Formula	Case	Functional	Remark	Harmonic wavenumber [cm-1]
bare MgO(100) surface	gain peak (mostly the rock of CH3 bonded to N; the lower in wavenumber of 2 such) in the infrared difference spectrum (after less before, reacting groups only, field normal to the surface, 20 cm-1 line width) of the step SiMe3(NMe2) → SiMe3* + NMe2*, 1.4 nm² cell	r2SCAN+rVV10	such values missed their lab check in r2SCAN+rVV10; the product may have lower forms	1134